Computed values

cubic Cu6ZnO8 in Fm-3m, no. 225 by DFT-r2SCAN => volume per atom 12.2 A^3/atom
hexagonal W3N in P6322, no. 182, under 12 GPa pressure by DFT-r2SCAN => volume per atom 12.9 A^3/atom